DFT results

When 2H-SiC (space group P63mc) (started as wurtzite) is calculated with DFT (PBE) (remark: doubtful: it includes the strain energy of another functional's geometry), the total energy with respect to the R3m structure is 3.48 meV/atom.